Simulation summary

With rev-vdW-DF2, we obtain for atomic F adsorbed on Al-terminated Al3Ti(110) precovered with 15.0 F per nm² (1.4 nm² cell) (remark: the surface itself rearranges; the layer rearranges into a higher form than its reference, and a lower one may exist; an adsorbed state may be short-lived; the layer has a lower arrangement that the search missed; may include a further rebuilding of the surface) a net charge of the adsorbed species by Bader analysis of -0.91 e, an adsorbate-induced work function change of 0.04 eV and an upper end of the adsorbate's harmonic vibrational spectrum of 456 cm^-1.
Calculations on a Ca dopant on a Sn site (CaSn) in rutile SnO2 (total spin moment of 2 μB in the 0 charge state and 1 μB in the -1 charge state) with HSE (remark: from an extrapolated curve; such values missed their lab check) yield a reorganization energy in charge state 0, from the optimized geometry of charge state -1 of 1.02 eV and a HR factor, q = 0, starting at the q = -1 geometry of 31.
With r²SCAN, we obtain for an ordered alloy with hafnium at a site fraction x = 1/16 on the ruthenium sublattice of Ru in P63/mmc (neutral Ru15Hf supercell, space group P-6m2, uniaxial tension along [0001], all other stress components relaxed) (remark: run without spin, though a magnetic state lies lower at the highest stress) a lateral strain in the [2-1-10] direction at 15% elongation of -2.8 %.
Calculations on an interstitial Cu defect in the near-interface region of model 2 of the SiO2/Si(001) stack (2.7 Å into the Si from interface 1, bonded to 1 O + 6 Si at charge +1, bonded to 1 O + 1 Si at charge -1) with TASK (remark: one site in one model; includes a wider rearrangement of the stack; its depth differs with its charge) yield a +1/-1 CTL with respect to the VBM of Si of 0.77 eV.
With PW6B95-D3(BJ)//ωB97X-D3(BJ), we obtain for vapor-phase SiCl2 insertion into a bond of RuCl4 producing Ru(SiCl3)Cl3 (remark: the same calculation in ωB97M-V missed its lab check on transition metals' reaction enthalpies; a ground state's spin is unsure) an enthalpy change of the reaction at 298 K of -274.4 kJ/mol.
With RPBE, we obtain for Bi at the coincidence-site interface formed by Cu(111) and wurtzite-type AlN(000-1) with N termination (one solute atom per 0.72 nm², with AlN strained -2.2% and -2.2% to fit a 13:9 surface-cell match at 13.9° rotation) (remark: the same calculation in r2SCAN missed its lab check; an idealized interface, with no sites tried inside the AlN; the cell's two interfaces act on each other across the thin layer; may depend strongly on the coverage; the fracture surfaces are metastable; the conductor would break within itself first; includes a transfer of charge that parted faces wouldn't have) a Rice-Wang strengthening energy per solute atom (positive = strengthening, negative = embrittling), solute remaining on the AlN surface of -3.41 eV.
With LDA, we obtain for α-PbO2-structured TiO2 with 1 S replacing O for every 16 formula units (unstressed) (remark: the same calculation in r2SCAN+rVV10 missed its lab check; the rutile cell can't hold a distortion that may lower it; these methods wrongly put other TiO2 phases below rutile; the α-PbO2-type cell's phonons weren't tested) a total energy with respect to the rutile phase of -18.6 meV per formula unit.
Calculations on an Al vacancy near the heterointerface of Al0.5Ga0.5N grown pseudomorphically on GaN(0001) (GaN (000-1) N-face against Al0.5Ga0.5N, interface 2, 6.0 Å into Al0.5Ga0.5N, site bonded to 4 N) with TASK (remark: one site in one model; one charge is only metastable; a broken-symmetry spin state; the same calculation in HSE06 missed its lab check) yield a +1/0 trap level above the GaN valence band edge of -0.18 eV.
With HISS, we obtain for the N interstitial (N_i) in HfZrO4 in Pc (total spin moment of 0 μB in the +3 charge state and 1 μB in the +2 charge state, with a metastable structure in the +3 charge state) a mass-weighted displacement ΔQ between charge states +3 and +2 of 2.92 amu^½ Å and a maximum displacement of any atom between the q = +3 and q = +2 geometries of 0.34 Å.
Calculations on the first-formed intermediate of Si-Si bond scission in SiH(SiH3)2-SiH3 (cluster model of silicon) by F⁻ in aqueous solution (1 further explicit water, etchant at 1 mol/L, associative path; at this point: adduct) with ωB97M-V/SMD//B3LYP-D4 yield a Wiberg bond index of the Si–Si bond to the leaving group of 0.97, a q_IAO(central Si) of 0.37 e, an IAO charge on the leaving Si of 0.34 e and a Si-F WBO (newly formed bond) of 0.28.
Calculations on Mn_Si at the coincidence interface of B20 CoSi(001) with O-terminated α-quartz SiO2(0001) (solute at its lowest-energy site, one per 1.54 nm², with SiO2 strained 2.9% and 1.8% to fit a 8:7 surface-cell match at 0° rotation) with r²SCAN (remark: an idealized interface, with no sites tried inside the SiO2; the partner has distorted; r2SCAN probably overstates its magnetism; the host has moments that may be an artifact; the interface was relaxed in a higher electronic state) yield a shortest Mn–O interatomic distance involving the solute of 2.05 Å, a shortest Mn–Co interatomic distance involving the solute of 2.31 Å, a shortest Mn–Si interatomic distance involving the solute of 2.61 Å, a Bader charge on the Mn solute atom of 1.07 e, a magnetic moment of the Mn solute (Hirshfeld) of 3.92 Bohr magnetons and a volume of the Voronoi polyhedron around the Mn solute of 15.1 Å3.
Calculations on an O atom (bonded to 1 In, 1 Ga and 2 Zn; 3.60 Å from the defect) at an O vacancy holding one H (charge +1; as H on metal; the missing O was bonded to 1 In, 2 Ga and 1 Zn; nearest metals Ga at 1.9 Å, In at 2.4 Å, Zn at 2.5 Å, Ga at 2.6 Å and Ga at 3.5 Å) in amorphous indium gallium zinc oxide with an atomic ratio of In:Ga:Zn = 3:2:1 with LAK on r²SCAN geometries (remark: such values missed their lab check; a learned potential made the glass) yield a ¹⁷O NMR quadrupolar coupling parameter C_Q of 1.85 MHz.
With r²SCAN, we obtain for cobalt diffusion along the CSL heterointerface of Cu(111) and Al-terminated α-phase Al2O3(0001) (surface cell ratio 13:4, misorientation 13.9°, ε1 = -4.2% and ε2 = -4.2% in Al2O3) (remark: this method missed its lab check; an idealized interface; the cell's two interfaces act on each other across the thin layer) a relative energy of substitutional Co, referenced to the most stable Co state there of 0.00 eV and a ΔE of the Co interstitial or interstitialcy vs. the most stable Co configuration there of 0.57 eV.
With TASK on r²SCAN geometries, we obtain for GaAs (F-43m) with 6.25% of the Ga atoms replaced by Pb (1.4×10²¹ cm⁻³) (neutral dopants arranged periodically, fixed undoped r2SCAN cell, without spin-orbit interaction) (remark: not checked against measurements; its carriers are neither clearly free nor bound; the conduction band edge is ill-defined) a doping-induced shift of the lowest level of the split conduction band edge (minority spin) of -0.368 eV, a spectral weight w of the lowest-lying sublevel of the minority-spin conduction-band edge of 55 %, an energy shift on doping of the second-lowest component of the split conduction band minimum in the minority-spin channel of 0.198 eV and a CBM spectral weight in the second lowest of its split levels (minority spin) of 43 %.
With PBE0-D3(BJ)//ωB97X-D3(BJ), we obtain for gaseous BMe2(NiPr2) (name: (diisopropylamino)dimethylborane) a vertical ionization energy of 8.41 eV.
Calculations on the F-Ti pair (F_i–Ti_Hf) in monoclinic HfO2 in P21/c (charge -2, spin 1/2, about C1 symmetry, nucleus: Hf with 7 O at 2.06 to 2.24 Å, 3.37 Å from the atom with the most spin) with r²SCAN on HSE06 geometries (remark: hardly checked against measurements for such a metal; the isotropic part lacks core polarization) yield an A_iso(¹⁷⁷Hf) of 7.76 MHz and an axial part (A∥ − A_iso)/2 of the ¹⁷⁷Hf hyperfine tensor of -0.23 MHz.